Calculated properties

## Zr–O bond cleavage in Zr(OH)₃-OZr(OH)₃ (a cluster model of ZrO₂) by F⁻ in aqueous solution, 1 supplementary explicit water, [etchant] 1 mol/L, the new group coordinating to the metal as the first step
ωB97M-V/C-PCM//B3LYP-D4 results
remark: this method missed its lab check; includes the metal's uptake of water; the metal may hold too few waters; with so few waters the separated reactants lie too high, so the etchant seems too reactive; forms with a further bridge, which can be much lower, were left out
relative Gibbs energy of the pre-reactive complex (25 °C, separated reactants as zero): -49.5 kJ mol⁻¹
first transition-state free energy referenced to the reactants at infinite separation (zirconium–fluorine bond formation, 25 °C): -44.1 kJ mol⁻¹
relative free energy ΔG of IM1 at 25 °C (bond still intact, new ligand other than water at the metal centre, separated reactants taken as zero): -133.0 kJ mol⁻¹
ΔG‡(TS2, H transfer) measured from the separated reactants at 25 °C: -66.0 kJ mol⁻¹
Gibbs energy of the 2nd intermediate with respect to the infinitely separated reactants at 25 °C (bond retained, new group other than water coordinated to the metal): -124.0 kJ mol⁻¹
free energy at 25 °C of the third activated complex (cleavage of the Zr-O bond) with the separated reactants taken as zero: -58.2 kJ mol⁻¹

## acid-assisted (H₃O⁺) Si–N bond breaking by H2O at Si(NH₂)₂-NH in the Si3N4 model ring Si(NH₂)₂NH(SiH₂NH)₃ in aqueous medium, 3 extra explicit H2O, [etchant] = 1 M, associative pathway
ωB97M-V/C-PCM//B3LYP-D4 results
remark: this method missed its lab check
relative Gibbs energy of the pre-reactive complex (25 °C, separated reactants as zero): -22.4 kJ mol⁻¹
first transition-state free energy referenced to the reactants at infinite separation (silicon–oxygen bond formation, 25 °C): 4.6 kJ mol⁻¹
Gibbs free energy at 25 °C of adduct intermediate Int1 referenced to the infinitely separated reactants: -12.5 kJ mol⁻¹
ΔG‡(TS2, H transfer) measured from the separated reactants at 25 °C: -7.2 kJ mol⁻¹
ΔG of the second intermediate vs. separated reactants (adduct, 25 °C): -24.4 kJ mol⁻¹
Gibbs free energy of TS3 (2 H transfers) relative to the separated reactants at 25 °C: 2.6 kJ mol⁻¹

## Al-N bond breaking by H2O in the water-solvated Al(OH)F(H₂O)-NHAl(OH)₂(H₂O) cluster model of AlN, hydrolysis in pure water, 3 additional explicit water molecules
ωB97M-V/C-PCM//B3LYP-D4 results
remark: this method missed its lab check; includes the metal's uptake of water; the metal may hold too few waters; forms with a further bridge, which can be much lower, were left out
relative Gibbs energy of the pre-reactive complex (25 °C, separated reactants as zero): -22.1 kJ mol⁻¹
G(TS) − ΣG(isolated reactants) for Al–N bond cleavage at 25 °C: 27.9 kJ mol⁻¹
product-complex free energy at 25 °C, referenced to the free reactants: -72.1 kJ mol⁻¹

## Ta-O bond breaking by H2O in the water-solvated TaO(OH)₂-OTaO(OH)₂ cluster model of Ta₂O₅, 1 extra explicit H2O, pure water, hydrolysis
r²SCAN-D4/SMD//B3LYP-D4 results
remark: this method missed its lab check; includes the metal's uptake of water; the metal may hold too few waters; forms with a further bridge, which can be much lower, were left out
relative Gibbs energy of the pre-reactive complex (25 °C, separated reactants as zero): -43.6 kJ mol⁻¹
product-complex free energy at 25 °C, referenced to the free reactants: 10.7 kJ mol⁻¹

## the aqueous cleavage of the Si-O bond of Si(OSiH3)(OH)F-OSiH3 (a cluster model of SiO2) by HF2⁻ with NH4⁺, 3 further explicit waters, etchant at 1 mol/L, its parts already together, associative path
ωB97M-V/SMD//B3LYP-D4 results
remark: this method missed its lab check
relative Gibbs energy of the pre-reactive complex (25 °C, separated reactants as zero): 29.4 kJ mol⁻¹
Gibbs free energy at 25 °C of adduct intermediate Int1 referenced to the infinitely separated reactants: 16.3 kJ mol⁻¹
ΔG of the second intermediate vs. separated reactants (adduct, 25 °C): 29.5 kJ mol⁻¹
free energy at 25 °C of the third activated complex (cleavage of the Si-O bond) with the separated reactants taken as zero: 40.9 kJ mol⁻¹
product-complex free energy at 25 °C, referenced to the free reactants: 0.3 kJ mol⁻¹

## the aqueous cleavage of the In-O bond of In(OH)2(H2O)-OIn(OH)2(H2O) (a cluster model of In2O3) by HCl, 3 further explicit waters, etchant at 1 mol/L, its parts already together, a path on which the metal first binds the new group
LC-ωPBE-D3(BJ)/SMD//B3LYP-D4 results
remark: this method missed its lab check; includes the metal's uptake of water; the metal may hold too few waters; forms with a further bridge, which can be much lower, were left out
relative Gibbs energy of the pre-reactive complex (25 °C, separated reactants as zero): -101.4 kJ mol⁻¹
first transition-state free energy referenced to the reactants at infinite separation (indium–chlorine bond formation, 25 °C): -78.6 kJ mol⁻¹
Gibbs free energy of the intermediate (bond intact, new non-water ligand on the metal) relative to the separated reactants at 25 °C: -116.1 kJ mol⁻¹
ΔG of TS2 vs. separated reactants (In–O cleavage, 25 °C): -85.3 kJ mol⁻¹
product-complex free energy at 25 °C, referenced to the free reactants: -90.7 kJ mol⁻¹

## the aqueous cleavage of the Si-C bond of Si(OH)2F-CH3 (a cluster model of a low-k organosilicate) by OH⁻ with N(CH3)4⁺, 3 further explicit waters, etchant at 1 mol/L, its parts already together, associative path
LC-ωPBE-D3(BJ)/SMD//B3LYP-D4 results
remark: this method missed its lab check
relative Gibbs energy of the pre-reactive complex (25 °C, separated reactants as zero): -20.1 kJ mol⁻¹
first transition-state free energy referenced to the reactants at infinite separation (silicon–oxygen bond formation, 25 °C): 38.9 kJ mol⁻¹
ΔG(INT) vs. separated reactants (adduct, 25 °C): 5.6 kJ mol⁻¹
relative free energy of TS2 at 25 °C (Si-C cleavage and H transfer, separated reactants taken as zero): 117.9 kJ mol⁻¹
product-complex free energy at 25 °C, referenced to the free reactants: -103.0 kJ mol⁻¹

## reaction in which HF₂⁻, accompanied by NH₄⁺, splits the Si–N bond of the silicon nitride model fragment Si(NHSiH₃)(NH₂)₂-NH₂ in an aqueous medium, 3 additional explicit water molecules, 1 M preassociated etchant, associative pathway
PBE0-D3(BJ)/SMD//B3LYP-D4 results
remark: this method missed its lab check
relative Gibbs energy of the pre-reactive complex (25 °C, separated reactants as zero): -1.4 kJ mol⁻¹
first transition-state free energy referenced to the reactants at infinite separation (silicon–fluorine bond formation, 25 °C): 23.6 kJ mol⁻¹
ΔG(INT) vs. separated reactants (adduct, 25 °C): -36.8 kJ mol⁻¹
ΔG of TS2 vs. separated reactants (Si–N cleavage, 25 °C): -6.3 kJ mol⁻¹
product-complex free energy at 25 °C, referenced to the free reactants: -58.1 kJ mol⁻¹

## reaction in which OH⁻, accompanied by N(CH₃)₄⁺, splits the Si–N bond of the silicon nitride model fragment Si(NHSiH₃)F₂-NHSiH₃ in an aqueous medium, 3 additional explicit water molecules, 1 M preassociated etchant, associative pathway
ωB97M-V/SMD//B3LYP-D4 results
remark: this method missed its lab check
relative Gibbs energy of the pre-reactive complex (25 °C, separated reactants as zero): 23.9 kJ mol⁻¹
Gibbs free energy at 25 °C of adduct intermediate Int1 referenced to the infinitely separated reactants: -55.6 kJ mol⁻¹
ΔG‡(TS2, H transfer) measured from the separated reactants at 25 °C: -3.5 kJ mol⁻¹
ΔG of the second intermediate vs. separated reactants (adduct, 25 °C): -4.7 kJ mol⁻¹
product-complex free energy at 25 °C, referenced to the free reactants: -81.8 kJ mol⁻¹

## reaction in water of the HF₂⁻ anion with the silicon nitride model compound SiF₃-NHSiH₃ to break the Si–N bond, 2 extra explicit H2O, [etchant] = 1 M, associative pathway
ωB97M-V/SMD//B3LYP-D4 results
remark: this method missed its lab check
relative Gibbs energy of the pre-reactive complex (25 °C, separated reactants as zero): 19.8 kJ mol⁻¹
free energy of TS1 (Si–F formation with H transfer) relative to the isolated reactants at 25 °C: 20.2 kJ mol⁻¹
Gibbs free energy at 25 °C of adduct intermediate Int1 referenced to the infinitely separated reactants: -21.2 kJ mol⁻¹
ΔG of the second intermediate vs. separated reactants (adduct, 25 °C): -2.2 kJ mol⁻¹
free energy of adduct intermediate IM3 with respect to the isolated reactants at 25 °C: -58.3 kJ mol⁻¹
Gibbs free energy of the fourth transition state (Si-N bond cleavage) relative to the separated reactants at 25 °C: -28.3 kJ mol⁻¹

## the aqueous cleavage of the Ge-Se bond of GeH2(OH)-SeGeH3 (a cluster model of GeSe) by OH⁻, 3 further explicit waters, etchant at 1 mol/L, direct path with no adduct
PBE0-D3(BJ)/SMD//B3LYP-D4 results
remark: this method missed its lab check
relative Gibbs energy of the pre-reactive complex (25 °C, separated reactants as zero): 2.1 kJ mol⁻¹
G(TS) − G(separated reactants) at 25 °C for forming Ge-O, breaking Ge-Se and transferring H: 38.5 kJ mol⁻¹
product-complex free energy at 25 °C, referenced to the free reactants: -17.1 kJ mol⁻¹

## aqueous-phase scission of the indium–oxygen bond in In(OH)₂(H₂O)-OIn(OH)₂(H₂O) (a molecular model for In₂O₃) by the OH⁻ ion, explicit solvation by 3 extra waters, 1 molar etchant, hydrolytic mechanism
r²SCAN-D4/SMD//B3LYP-D4 results
remark: this method missed its lab check; includes the metal's uptake of water; the metal may hold too few waters; forms with a further bridge, which can be much lower, were left out
relative Gibbs energy of the pre-reactive complex (25 °C, separated reactants as zero): -75.5 kJ mol⁻¹
product-complex free energy at 25 °C, referenced to the free reactants: -55.3 kJ mol⁻¹

## the aqueous cleavage of the Si-Si bond of SiH3-SiH3 (a cluster model of silicon) by OH⁻, 4 further explicit waters, etchant at 1 mol/L, associative path
PBE0-D3(BJ)/SMD//B3LYP-D4 results
remark: this method missed its lab check
relative Gibbs energy of the pre-reactive complex (25 °C, separated reactants as zero): 29.1 kJ mol⁻¹
first transition-state free energy referenced to the reactants at infinite separation (silicon–oxygen bond formation, 25 °C): 45.8 kJ mol⁻¹
Gibbs free energy at 25 °C of adduct intermediate Int1 referenced to the infinitely separated reactants: 36.7 kJ mol⁻¹
Gibbs free energy of TS2 (Si–Si bond cleavage) relative to the separated reactants at 25 °C: 49.5 kJ mol⁻¹
Gibbs free energy change at 25 °C from the separated reactants to the second intermediate, with the bond broken and a new group bonded to the central atom: 32.9 kJ mol⁻¹
G_rel of the 3rd TS (H transfer, T = 25 °C, zero at separated reactants): 30.2 kJ mol⁻¹

## cleavage of the Ge-Ge linkage in the Ge cluster model GeH(GeH₃)₂-GeH₃ by aqueous F⁻ together with NH₄⁺, direct reaction with 1 M pre-associated etchant without forming an adduct, 3 extra explicit solvent waters
r²SCAN-D4/SMD//B3LYP-D4 results
remark: this method missed its lab check
relative Gibbs energy of the pre-reactive complex (25 °C, separated reactants as zero): 24.7 kJ mol⁻¹
relative Gibbs energy ΔG of the intermediate (bond cleaved, incoming group bound to the central atom, 25 °C, separated reactants as zero): 151.1 kJ mol⁻¹
Gibbs energy change from the separated reactants to transition state 2 (formation of the Ge–O bond accompanied by hydrogen transfer) at 25 °C: 148.3 kJ mol⁻¹
product-complex free energy at 25 °C, referenced to the free reactants: 77.1 kJ mol⁻¹

## Si-O bond breaking by H2O in the water-solvated Si(OSiH₃)F₂-OSiH₃ cluster model of SiO₂, 1 additional explicit water molecule(s), neat water, associative pathway
LC-ωPBE-D3(BJ)/SMD//B3LYP-D4 results
remark: this method missed its lab check
relative Gibbs energy of the pre-reactive complex (25 °C, separated reactants as zero): 24.4 kJ mol⁻¹
first transition-state free energy referenced to the reactants at infinite separation (silicon–oxygen bond formation, 25 °C): 40.0 kJ mol⁻¹
Gibbs free energy at 25 °C of adduct intermediate Int1 referenced to the infinitely separated reactants: 34.6 kJ mol⁻¹
free energy at 25 °C of the second activated complex (2 hydrogen transfers) relative to the sum of the individual reactant free energies: 71.4 kJ mol⁻¹
ΔG of the second intermediate vs. separated reactants (adduct, 25 °C): 45.3 kJ mol⁻¹
free energy at 25 °C of the third activated complex (cleavage of the Si-O bond) with the separated reactants taken as zero: 48.6 kJ mol⁻¹

## HF₂⁻/NH₄⁺ etching of the Si-H bond of the SiH₂(GeH₃)-H cluster (model for SiGe) in water, 3 additional explicit water molecules, 1 M preassociated etchant, associative pathway
PBE0-D3(BJ)/SMD//B3LYP-D4 results
remark: this method missed its lab check
relative Gibbs energy of the pre-reactive complex (25 °C, separated reactants as zero): 27.4 kJ mol⁻¹
free energy of TS1 with respect to the isolated reactants at 25 °C (Si–F formation with 2 H transfers): 70.8 kJ mol⁻¹
ΔG(INT) vs. separated reactants (adduct, 25 °C): 58.3 kJ mol⁻¹
Gibbs free energy ΔG at 25 °C of the second transition state, in which the Si–H bond breaks and hydrogen is transferred, referenced to infinitely separated reactants: 74.4 kJ mol⁻¹
product-complex free energy at 25 °C, referenced to the free reactants: -39.2 kJ mol⁻¹

## splitting in aqueous solution, by the F⁻ anion with the NH₄⁺ cation, of the Si–N bond in the Si(NH₂)(OH)₂-NH₂ cluster used to model silicon nitride, 3 additional explicit water molecules, 1 M preassociated etchant, associative pathway
DLPNO-CCSD(T)/CBS//B3LYP-D4 plus ωB97M-V/SMD solvation results
remark: this method missed its lab check
relative Gibbs energy of the pre-reactive complex (25 °C, separated reactants as zero): 27.3 kJ mol⁻¹
first transition-state free energy referenced to the reactants at infinite separation (silicon–fluorine bond formation, 25 °C): 46.1 kJ mol⁻¹
Gibbs free energy at 25 °C of adduct intermediate Int1 referenced to the infinitely separated reactants: 30.5 kJ mol⁻¹
ΔG of the second intermediate vs. separated reactants (adduct, 25 °C): -19.0 kJ mol⁻¹
free energy at 25 °C of the third activated complex (cleavage of the Si-N bond) with the separated reactants taken as zero: 1.1 kJ mol⁻¹
product-complex free energy at 25 °C, referenced to the free reactants: -56.5 kJ mol⁻¹

## the aqueous cleavage of the Si-O bond of Si(CH2Cl)(CH3)2-OSiH3 (a cluster model of a silylated oxide or low-k film) by H3PO4, 3 further explicit waters, etchant at 1 mol/L, direct path with no adduct
PBE0-D3(BJ)/SMD//B3LYP-D4 results
remark: this method missed its lab check
relative Gibbs energy of the pre-reactive complex (25 °C, separated reactants as zero): 26.3 kJ mol⁻¹
Gibbs free energy of the transition state (Si–O formation, Si–O cleavage and 3 H transfers) relative to the separated reactants at 25 °C: 103.1 kJ mol⁻¹
product-complex free energy at 25 °C, referenced to the free reactants: 11.0 kJ mol⁻¹

## peracetic acid/HF-mediated oxidation of the Ge-Ge bond of Ge(GeH₃)₂(OH)-GeH₃ (cluster model for Ge) in water, multi-step oxidation pathway, 3 extra explicit waters, 1 mol L⁻¹ pre-associated etchant
ωB97M-V/C-PCM//B3LYP-D4 results
remark: this method missed its lab check
relative Gibbs energy of the pre-reactive complex (25 °C, separated reactants as zero): 16.3 kJ mol⁻¹
ΔG(INT) vs. separated reactants (adduct, 25 °C): 16.9 kJ mol⁻¹
product-complex free energy at 25 °C, referenced to the free reactants: -344.3 kJ mol⁻¹

## Al–N bond cleavage in Al(OH)F(H₂O)-NHAl(OH)₂(H₂O) (a cluster model of AlN) by HF in aqueous solution, microsolvated by 3 extra waters, 1 mol/L etchant, metal binds the entering ligand first
ωB97M-V/C-PCM//B3LYP-D4 results
remark: this method missed its lab check; includes the metal's uptake of water; the metal may hold too few waters; forms with a further bridge, which can be much lower, were left out
relative Gibbs energy of the pre-reactive complex (25 °C, separated reactants as zero): -42.5 kJ mol⁻¹
first transition-state free energy referenced to the reactants at infinite separation (aluminum–fluorine bond formation, 25 °C): 0.5 kJ mol⁻¹
Gibbs free energy of the intermediate (bond intact, new non-water ligand on the metal) relative to the separated reactants at 25 °C: -67.8 kJ mol⁻¹
ΔG of TS2 vs. separated reactants (Al–N cleavage, 25 °C): -7.8 kJ mol⁻¹
product-complex free energy at 25 °C, referenced to the free reactants: -103.9 kJ mol⁻¹

## cleavage of the Si–Si bond in the Si cluster model Si(OH)₃-Si(SiH₃)₃ by aqueous OH⁻, 3 extra explicit H2O, [etchant] = 1 M, associative pathway
ωB97M-V/SMD//B3LYP-D4 results
remark: this method missed its lab check
relative Gibbs energy of the pre-reactive complex (25 °C, separated reactants as zero): -18.4 kJ mol⁻¹
free energy of TS1 (Si–O formation with H transfer) relative to the isolated reactants at 25 °C: 35.8 kJ mol⁻¹
Gibbs free energy at 25 °C of adduct intermediate Int1 referenced to the infinitely separated reactants: 2.9 kJ mol⁻¹
Gibbs free energy change at 25 °C from the separated reactants to the second intermediate, with the bond broken and a new group bonded to the central atom: -59.1 kJ mol⁻¹
G_rel of the 3rd TS (H transfer, T = 25 °C, zero at separated reactants): -33.9 kJ mol⁻¹
product-complex free energy at 25 °C, referenced to the free reactants: -104.2 kJ mol⁻¹

## Ga–P oxidation reaction between HO₂⁻ and the Ga(OH)₂(H₂O)–PH₂ molecular cluster model of GaP in aqueous solution, 3 more waters included explicitly, 1 mol dm⁻³ etchant, oxidation proceeds stepwise
LC-ωPBE-D3(BJ)/SMD//B3LYP-D4 results
remark: this method missed its lab check; includes the metal's uptake of water; the metal may hold too few waters
relative Gibbs energy of the pre-reactive complex (25 °C, separated reactants as zero): -51.0 kJ mol⁻¹
ΔG_TS1 relative to infinitely separated reactants (P-O made, O-O broken, 2 H transferred), 25 °C: 78.0 kJ mol⁻¹
Gibbs energy of the intermediate relative to the separated reactants (with the bond whole and no new group other than water on the metal after the oxidant has split, 25 °C): -384.6 kJ/mol
Gibbs free energy ΔG at 25 °C of the second transition state, involving cleavage of the Ga–P bond and 2 hydrogen transfers, referenced to infinitely separated reactants: -334.3 kJ mol⁻¹

## aqueous-phase Ge-H oxidation of GeH₃-H by H₂O₂ with HF, microsolvated by 3 additional waters, 1 M etchant with its components preassociated, oxidation in a single step
r²SCAN-D4/SMD//B3LYP-D4 results
remark: this method missed its lab check
relative Gibbs energy of the pre-reactive complex (25 °C, separated reactants as zero): 24.7 kJ mol⁻¹
Gibbs free energy of the transition state (Ge–O and H–O formation, Ge–H and O–O cleavage) relative to the separated reactants at 25 °C: 85.7 kJ mol⁻¹
product-complex free energy at 25 °C, referenced to the free reactants: -346.2 kJ mol⁻¹

## the aqueous oxidation of the Si-Si bond of SiF3-SiH2PH2 (a cluster model of phosphorus-doped silicon) by HO2⁻, 3 further explicit waters, etchant at 1 mol/L, multistep oxidation
DLPNO-CCSD(T)/CBS//B3LYP-D4 plus ωB97M-V/SMD solvation results
remark: this method missed its lab check
relative Gibbs energy of the pre-reactive complex (25 °C, separated reactants as zero): 19.9 kJ mol⁻¹
ΔG(INT) vs. separated reactants (adduct, 25 °C): -54.2 kJ mol⁻¹
Gibbs energy of the second transition state relative to the separated reactants (2 Si-O bonds form, Si-Si breaks, O-O breaks and H transfer, 25 °C): -31.7 kJ/mol
product-complex free energy at 25 °C, referenced to the free reactants: -615.8 kJ mol⁻¹

## reaction in which H₂O₂ oxidizes the Si-Si bond of the silicon model cluster Si(OH)₃-SiH₂SiH₃ in water, 3 more waters included explicitly, 1 mol dm⁻³ etchant, oxidation proceeds stepwise
r²SCAN-D4/SMD//B3LYP-D4 results
remark: this method missed its lab check
relative Gibbs energy of the pre-reactive complex (25 °C, separated reactants as zero): 12.6 kJ mol⁻¹
free energy of TS1 (Si–O formation with H transfer) relative to the isolated reactants at 25 °C: 54.7 kJ mol⁻¹
ΔG(INT) vs. separated reactants (adduct, 25 °C): 49.8 kJ mol⁻¹
ΔG(TS2) vs. separated reactants (Si–O formation, Si–Si and O–O scission, H transfer, 25 °C): 49.2 kJ mol⁻¹
product-complex free energy at 25 °C, referenced to the free reactants: -520.2 kJ mol⁻¹

## Si-O bond breaking by H2O in the water-solvated Si(OSiH₃)(OH)₂-OSiH₃ cluster model of SiO₂, no added explicit waters, c(etchant) = 1 mol dm⁻³, via an associative pathway
ωB97M-V/SMD//B3LYP-D4 results
remark: this method missed its lab check
relative Gibbs energy of the pre-reactive complex (25 °C, separated reactants as zero): 8.4 kJ mol⁻¹
first transition-state free energy referenced to the reactants at infinite separation (silicon–oxygen bond formation, 25 °C): 102.8 kJ mol⁻¹
ΔG(INT) vs. separated reactants (adduct, 25 °C): 93.9 kJ mol⁻¹
ΔG(TS2, Si–O cleavage + H transfer) vs. separated reactants at 25 °C: 143.2 kJ mol⁻¹
product-complex free energy at 25 °C, referenced to the free reactants: 32.6 kJ mol⁻¹

## NH₃-facilitated reaction of water with SiH(OH)₂-SiH₃ (a silicon cluster model) that breaks the Si–Si bond in aqueous solution, 3 extra explicit H2O, [etchant] = 1 M, associative pathway
ωB97M-V/SMD//B3LYP-D4 results
remark: this method missed its lab check
relative Gibbs energy of the pre-reactive complex (25 °C, separated reactants as zero): 15.9 kJ mol⁻¹
Gibbs free energy at 25 °C of adduct intermediate Int1 referenced to the infinitely separated reactants: 54.1 kJ mol⁻¹
ΔG of the second intermediate vs. separated reactants (adduct, 25 °C): 44.2 kJ mol⁻¹
Gibbs energy of the third transition state relative to the separated reactants, Si-Si breaks, 25 °C: 48.3 kJ mol⁻¹
Gibbs free energy of intermediate 3 (bond cleaved, new group on the central atom) relative to the separated reactants at 25 °C: 13.5 kJ mol⁻¹
ΔG(TS4) vs. separated reactants (H transfer, 25 °C): 18.6 kJ mol⁻¹

## aqueous Ge–N bond cleavage by H₂O₂ (O–O bond intact) in the GeF₃-NHGe(OH)₃ cluster model of an oxidized germanium nitride surface, 3 extra explicit H2O, [etchant] = 1 M, associative pathway
r²SCAN-D4/SMD//B3LYP-D4 results
remark: this method missed its lab check
relative Gibbs energy of the pre-reactive complex (25 °C, separated reactants as zero): 16.0 kJ mol⁻¹
first transition-state free energy referenced to the reactants at infinite separation (germanium–oxygen bond formation, 25 °C): 24.4 kJ mol⁻¹
Gibbs free energy at 25 °C of adduct intermediate Int1 referenced to the infinitely separated reactants: -9.7 kJ mol⁻¹
ΔG of the second intermediate vs. separated reactants (adduct, 25 °C): -20.5 kJ mol⁻¹
Gibbs free energy of TS3 (2 H transfers) relative to the separated reactants at 25 °C: -17.3 kJ mol⁻¹
free energy of adduct intermediate IM3 with respect to the isolated reactants at 25 °C: -40.5 kJ mol⁻¹

## cleavage of the Si-N bond of SiF₃-N(SiH₃)₂, a silicon nitride model cluster, by H₂O with acetic acid assistance in water, 3 extra explicit H2O, [etchant] = 1 M, associative pathway
ωB97M-V/SMD//B3LYP-D4 results
remark: this method missed its lab check
relative Gibbs energy of the pre-reactive complex (25 °C, separated reactants as zero): 26.2 kJ mol⁻¹
first transition-state free energy referenced to the reactants at infinite separation (silicon–oxygen bond formation, 25 °C): 35.0 kJ mol⁻¹
Gibbs free energy at 25 °C of adduct intermediate Int1 referenced to the infinitely separated reactants: 5.5 kJ mol⁻¹
ΔG of the second intermediate vs. separated reactants (adduct, 25 °C): 5.7 kJ mol⁻¹
G_rel of the 3rd TS (H transfer, T = 25 °C, zero at separated reactants): 25.5 kJ mol⁻¹
free energy of adduct intermediate IM3 with respect to the isolated reactants at 25 °C: 5.4 kJ mol⁻¹

## Si-O bond breaking by H2O in the water-solvated SiF₃-OSiH₃ cluster model of SiO₂, associative pathway in pure water, 4 extra explicit H2O
DLPNO-CCSD(T)/CBS//B3LYP-D4 plus ωB97M-V/SMD solvation results
remark: this method missed its lab check
relative Gibbs energy of the pre-reactive complex (25 °C, separated reactants as zero): 30.1 kJ mol⁻¹
first transition-state free energy referenced to the reactants at infinite separation (silicon–oxygen bond formation, 25 °C): 39.8 kJ mol⁻¹
Gibbs free energy at 25 °C of adduct intermediate Int1 referenced to the infinitely separated reactants: 25.5 kJ mol⁻¹
ΔG of the second intermediate vs. separated reactants (adduct, 25 °C): 21.3 kJ mol⁻¹
ΔG‡ for Si-O cleavage with H transfer via TS3 measured from the separated reactants at 25 °C: 40.8 kJ mol⁻¹
product-complex free energy at 25 °C, referenced to the free reactants: 32.0 kJ mol⁻¹

## the aqueous cleavage of the Ge-O bond of Ge(OH)3-OGe(OH)3 (a cluster model of GeO2) by OH⁻, no further explicit waters, etchant at 1 mol/L, associative path
ωB97M-V/SMD//B3LYP-D4 results
remark: this method missed its lab check; with so few waters the separated reactants lie too high, so the etchant seems too reactive
relative Gibbs energy of the pre-reactive complex (25 °C, separated reactants as zero): -61.4 kJ mol⁻¹
free energy of TS1 (Ge–O formation with H transfer) relative to the isolated reactants at 25 °C: -45.8 kJ mol⁻¹
ΔG(INT) vs. separated reactants (adduct, 25 °C): -83.0 kJ mol⁻¹
ΔG of TS2 vs. separated reactants (Ge–O cleavage, 25 °C): -49.6 kJ mol⁻¹
product-complex free energy at 25 °C, referenced to the free reactants: -56.1 kJ mol⁻¹

## Si–H bond oxidation in SiH(OH)₂-H by aqueous peracetic acid (PAA), 3 more waters included explicitly, 1 mol dm⁻³ etchant, oxidation proceeds stepwise
LC-ωPBE-D3(BJ)/SMD//B3LYP-D4 results
remark: this method missed its lab check
relative Gibbs energy of the pre-reactive complex (25 °C, separated reactants as zero): 17.5 kJ mol⁻¹
free energy of TS1 with respect to the isolated reactants at 25 °C (Si–O formation with 3 H transfers): 70.0 kJ mol⁻¹
Gibbs free energy at 25 °C of adduct intermediate Int1 referenced to the infinitely separated reactants: 39.3 kJ mol⁻¹
ΔG of the second intermediate vs. separated reactants (adduct, 25 °C): 63.8 kJ mol⁻¹
Gibbs energy of the third transition state relative to the separated reactants (H-O forms, Si-H breaks and O-O breaks, 25 °C): 113.9 kJ/mol
product-complex free energy at 25 °C, referenced to the free reactants: -440.6 kJ mol⁻¹